Computed values

compound & space group & system & functional & remark & result \\
\hline
gaseous GaMe2(acac)⁺ & - & doublet, cation of: (acetylacetonato)dimethylgallium & ωB97X-D3(BJ) & - & highest Hirshfeld spin population on one methyl ligand 0.72; Hirshfeld spin population on the acetylacetonato ligand 0.07 \\
amorphous SiO2 with 4.1 OH per nm² & - & H2O adsorbed on a full inhibitor layer of acetic acid (bound by AcOH + OH* → C2H3O2* + H2O; 3.4 per nm²), 1.45 nm² cell & transition-state theory on optB88-vdW//r2SCAN+rVV10 & r2SCAN+rVV10 missed its lab check on layers' densities and losses; one patch of a glass that a learned potential made; the slab has a lower form & Arrhenius activation energy of molecular desorption (250 °C) 0.49 eV; log10 of the rate constant of molecular desorption in s⁻¹ (150 °C) 10.2; log10 of the rate constant of molecular desorption in s⁻¹ (250 °C) 11.3; log10 of the rate constant of molecular desorption in s⁻¹ (350 °C) 12.1; log10 of the rate constant of molecular desorption in s⁻¹ (450 °C) 12.6 \\
clean Si(111)-2×2 with adatoms & - & band of the scissor of SiH2 bonded to C and Si (one mode per cell) at the reacting site after the step SiH3CH3(g) → SiH2CH3* + H* (at an adatom and the nearest rest atom (bare Si and bare Si)), 1.5 nm² cell & r2SCAN+rVV10 & the product may have lower forms & harmonic wavenumber 931 cm-1; harmonic wavenumber with D in place of H 687 cm-1 \\
reaction Sc(CH3CH(CH2)CH3)Cp2* + H* → ScCp2* + CH3CH(CH3)CH3* on Al/Sc-terminated Al3Sc(111) & - & - & harmonic transition-state theory on optB88-vdW//rev-vdW-DF2 & the same calculation in rev-vdW-DF2 missed its lab check on barriers & log10 of the backward rate constant in s⁻¹ (300 °C, per site at unit coverages) -2.0 \\
aqueous reaction HF + [Si(OH)3(OAl(OH)3)]⁻ → Si(OH)4 + [AlF(OH)3]⁻ & - & undissociated molecules at 1 mol/L in pure water, no explicit solvent & DLPNO-CCSD(T)/CBS//B3LYP-D4 plus ωB97M-V/SMD solvation & checked against only a few measurements; the continuum hydrates HF too weakly; continuum solvation is poor at so high a charge & Gibbs energy of reaction at 25 °C -41.3 kJ/mol \\
tetragonal (P42/nmc) ZrO2 with Y on 3.12% of the cation sites, Ga on 3.12% of the cation sites and compensating vacancies on 1.56% of the O sites & - & stress-free, one quasi-random Zr30YGaO63 cell & r2SCAN+rVV10 & - & density 6.037 g/cm³; effective polar phonon frequency 228 cm-1 \\
2H-WS2 & P63/mmc & interstitial Zn & DD-RSH-CAM & - & distance from the Zn atom to its nearest neighbour, S (charge +2) 2.45 Å; distance from the Zn atom to its nearest neighbour, S (charge +1) 2.47 Å \\
elementary step BHOC(CF₃)(CHC(CF₃)(O))* → BH* + hfac* over Rh(111) & - & hfac: hexafluoroacetylacetonate & optB88-vdW//rev-vdW-DF2 & not checked against measurements & reaction energy (each species adsorbed separately) 0.63 eV \\
the gas-phase reaction Nb(NMe2)5 + NH3 → Nb(NH2)(NMe2)4 + HNMe2 & - & - & transition-state theory on ωB97M(2)//PBE0-D3(BJ) & not checked against measurements; the barrier from the reactants' complex may be much higher & log10 of the rate per molecule in s⁻¹ under 100 Pa of the co-reactant (200 °C) -1.2; log10 of the rate per molecule in s⁻¹ under 100 Pa of the co-reactant (300 °C) -0.7; log10 of the rate per molecule in s⁻¹ under 100 Pa of the co-reactant (400 °C) -0.3 \\
precursor complex for gas-phase conversion of Si(CH₃)₃(OCH₃) and Si(OH)(OSiH₃)₃ into Si(OH)(CH₃)₃ and Si(OCH₃)(OSiH₃)₃ & - & singlet; second reactant: a molecular model of a lone silanol; surface modeled: silica & r2SCAN-D4//ωB97X-D3(BJ) & not checked against measurements & enthalpy at 298 K relative to the separated reactants -42.5 kJ/mol \\
SiF₃CH₃ adsorbed on the (110) facet of Mo₃Si with Si as the terminating layer & - & - & r2SCAN+rVV10//rev-vdW-DF2 & the same calculation in rev-vdW-DF2 missed its lab check on binding energies & harmonic free energy of adsorption at 10 Pa (200 °C) 0.76 eV; harmonic free energy of adsorption at 10 Pa (300 °C) 0.98 eV; harmonic free energy of adsorption at 10 Pa (400 °C) 1.20 eV \\
the gas-phase reaction [CdCl2]2 → 2 CdCl2 & - & - & a collision-limit estimate on CCSD(T)//PBE0-D3(BJ) & not checked against measurements & log10 of an upper bound on the high-pressure rate constant in s⁻¹ (200 °C) 6.3; log10 of an upper bound on the high-pressure rate constant in s⁻¹ (300 °C) 8.1; log10 of an upper bound on the high-pressure rate constant in s⁻¹ (400 °C) 9.3 \\
gas-phase dissociation Si(NMe2)(OMe)3 → Si(NMe2)(OMe)2 + OCH3 & - & - & B2GP-PLYP-D3(BJ)//ωB97X-D3(BJ) & not checked against measurements & bond dissociation energy at 0 K 5.24 eV \\
cluster of 3 Rh atoms on Ag(111) & - & lowest form found, unreacted with the surface & RPBE & the same calculation in r2SCAN+rVV10 missed its lab check; a cluster changed between flat and heaped in this method & binding energy per atom against isolated adatoms (positive if bound) 0.94 eV; energy to detach one atom as an isolated adatom 1.53 eV; energy per atom relative to the bulk metal 1.79 eV; binding energy per atom against free atoms (positive if bound) 3.19 eV \\
RuAl & Pm-3m & in shear on (112) along [-1-11], other stresses relaxed & DFT-PBEsol & - & true shear stress (at 21% shear strain) 15.9 GPa \\
tricarbonyl(1,3-cyclohexadiene)ruthenium adsorbed on hydroxylated monoclinic ZrO2(-111), with 4.5 bridging OH per nm² & - & coverage 0.75 per nm², intact & r2SCAN+rVV10 & - & shortest bond from adsorbate O to surface Zr 2.69 Å; shortest hydrogen bond (O-H···O, from the surface's H to the acceptor) 1.96 Å; largest change in Ru-C bond length on adsorption 0.019 Å \\
a-In-Zn-O (cation ratio In:Zn = 1:5) & - & Zn atom (bonded to 4 O; to 5 O without the defect; 3.64 Å from the defect) at an O vacancy (charge 0; the missing O was bonded to 3 In and 2 Zn; nearest metals In at 1.5 Å, Zn at 2.2 Å, Zn at 2.3 Å, In at 2.6 Å and In at 2.6 Å) & LAK on r2SCAN geometries & such values missed their lab check; a learned potential made the glass & quadrupole coupling C_Q of ⁶⁷Zn 27.3 MHz \\
SiH₃ transfer from adsorbed cyclo[CH(SiH₃)CHCHCHCH] to the Si-terminated PtSi(011) surface (indexed with b < a < c) to leave adsorbed Cp & - & - & RPBE//rev-vdW-DF2 & - & activation barrier from the adsorbed reactant 1.56 eV; energy of the transition state relative to the gas-phase reactant 0.61 eV \\
gaseous WBr3 & - & 10 Pa in 100 Pa of N2 & unimolecular rate theory on ωB97M(2)//PBE0-D3(BJ) & the same calculation in ωB97M-V missed its lab check on main-group rates; a ground state's spin is unsure & log10 of an upper bound on the total one-step unimolecular decomposition rate in s⁻¹ (100 °C) -36.9; log10 of an upper bound on the total one-step unimolecular decomposition rate in s⁻¹ (200 °C) -26.5; log10 of an upper bound on the total one-step unimolecular decomposition rate in s⁻¹ (300 °C) -19.7; log10 of an upper bound on the total one-step unimolecular decomposition rate in s⁻¹ (400 °C) -15.1 \\
NH₂/NH-terminated β-Si₃N₄(0001) (6.0 NH₂ nm⁻², 6.0 NH nm⁻²) & - & band of the symmetric N-H stretch of weakly hydrogen-bonded NH2 bonded to Si (one mode per cell) at the reacting site after the step N-H* + SiMe3Cl → N-SiMe3* + HCl, 1.5 nm² cell & r2SCAN+rVV10 & such values missed their lab check in r2SCAN+rVV10; the product may have lower forms; rough for a hydrogen-bonded group & anharmonic wavenumber (Morse estimate) 3356 cm-1 \\
Ni on Mo's site in free-standing monolayer 2H-MoSe2 & - & - & rev-vdW-DF2 & a lower bound, as the guest's own compounds aren't counted; not checked against measurements & formation energy when neutral (Mo-rich, with Ni from fcc Ni) 3.72 eV; formation energy when neutral (Se-rich, with Ni from fcc Ni) 1.87 eV \\
ordered Hf₀.₅Zr₀.₅O₂ & Pc & aluminum–hydrogen complex (Al_Zr–Hᵢ), polar orthorhombic phase, Hf and Zr in alternate (001) planes, charge 0, atom: Al with 6 O at 1.88 to 2.02 Å, part of the defect & DFT (r2SCAN) & - & Bader charge of Al (ground state) 2.52 e \\
a-In-Ga-O (In:Ga = 1:2) containing an O_i defect & - & at a site where it rests at charge 0 as a peroxide ion, with O bonded to Ga at 2.00 Å, In at 2.27 Å, and O bonded to Ga at 1.91 Å, Ga at 2.02 Å & HSE06 (relaxed in HSE06) & a learned potential made the glass; not checked against measurements, and a related check on crystals missed; the RPA puts such levels lower in energy; one site in one model & transition level below conduction band (0/-2) 1.22 eV \\
SiHCl(ads) → SiCl(ads) + H(ads) on TiSi(210) (Si termination, b < c < a setting) & - & - & harmonic transition-state theory on r2SCAN+rVV10//rev-vdW-DF2 & the same calculation in rev-vdW-DF2 missed its lab check on barriers & log10 of the forward rate constant in s⁻¹ (200 °C) 6.6; log10 of the forward rate constant in s⁻¹ (300 °C) 7.8; log10 of the forward rate constant in s⁻¹ (400 °C) 8.7; log10 of the backward rate constant in s⁻¹ (300 °C, per site at unit coverages) 10.0 \\
a-Al₂O₃ between two TaN(001) contacts (4.8 extra O/nm²) & - & added Al atom (bonded to 1 O at 1.76 Å and 3 N at 1.83 to 2.00 Å; 0.3 Å outside the electrode's outer plane) at Al on Ta's site (0.3 Å outside the electrode's outer plane) in a stack & LAK ΔSCF on r2SCAN geometries & atoms' shifts narrowly missed their lab check; one small model of the interface; the stack has a lower, rebuilt form; the shift's zero is unsure by a few tenths of an eV; the frozen core made Al's shifts 12% off in test molecules & core-level Al 2p binding-energy shift (relative to the mean line 3 to 5.5 Å from the metal in the amorphous Al2O3 without the defect) -1.03 eV \\
non-crystalline Si₄O₅N₂ & - & one N2 molecule, at one cell's bottleneck, in a ring of 7 Si, 3 N and 4 O atoms, centred 2.18 Å from the nearest atom of the undisturbed glass, closest contact N to O 2.36 Å & r2SCAN+rVV10 & not checked against measurements; a learned potential made the glass & barrier to permeation (highest point of the easiest path through the glass, relative to the free gas) 2.25 eV; barrier to diffusion (highest point of the easiest path through the glass, relative to the lowest site) 2.34 eV; zero-point correction to the barrier to permeation 0.07 eV \\
the reaction PF2* → PF* + F* on Al/Ni-terminated NiAl(110) & - & - & rev-vdW-DF2 & not checked against measurements & reaction energy (each species adsorbed separately) -0.78 eV \\
fcc Rh(111)/MnP-type NiSi(010) interface & - & listed from the bottom up, matched at 23:5 surface cells, strained by up to 0.4%, each crystal's close-packed rows turned from the last one's by 3° & DFT (r2SCAN) & an idealized interface; a lower structure may exist & net Bader charge per area of the lower Rh -4.3 e/nm²; net Bader charge per area of the upper NiSi 4.3 e/nm² \\
a free-standing (110) film of 4 cation layers cut from rutile (P42/mnm) TiO2 & - & 2×1 cell, with 2 × (O replaced by 2 F) on each face per 38 Å² cell & r2SCAN+rVV10 & not checked against measurements & surface energy (mean of both faces, relative to the crystal and free HF and H2O at 0 K) -0.38 J/m²; energy change from the bare film (per O replaced by 2 F, taking up HF and giving off H2O, negative if favorable) -1.444 eV; magnitude of the difference between its faces' vacuum levels 0.00 eV; change in ionisation energy from the bare film (from the bulk band edge, mean of both faces) 1.37 eV \\
free-standing (011) slab of polar orthorhombic (Pca21) HfO₂ with 4 cation layers & - & polar axis c, with 3 H2O taken up on each face and 1 × (H⁺ taken off on the positive face and H⁺ added on the negative face) per 37 Å² cell & r2SCAN+rVV10 & not checked against measurements & effective coordination number in cation layer 1 (counted from the polarization's positive face) 6.4; effective coordination number in cation layer 2 (counted from the polarization's positive face) 6.9; effective coordination number in cation layer 3 (counted from the polarization's positive face) 6.7; effective coordination number in cation layer 4 (counted from the polarization's positive face) 6.3 \\
Ta₂N & P3̄m1 & - & r2SCAN+SOC & not checked against measurements & Fermi surface area summed over both spins 29.2 Å⁻²; mean Fermi velocity 7.91 ×10⁵ m/s; density of states at the Fermi level 0.349 states/(eV atom) \\
HfO₂/SiO₂ on (001) Si₀.₇₅Ge₀.₂₅ coherently strained to silicon & - & O atom (bonded to 2 Si at 1.61 to 1.69 Å with an angle of 157°; 1.7 Å from the defect's centre; 0.1 Å into the amorphous SiO2 from the Si0.75Ge0.25/SiO2 interface at the channel's lower face) at a Si dangling bond (backed by two Ge and one O) (charge -1; at the Si0.75Ge0.25/SiO2 interface at the channel's lower face) in a stack & hybrid DFT (HSE06) & one small model of the interface; the alloy is an ordered stand-in & intrinsic-atomic-orbital (IAO) charge of O (ground state) -0.90 e \\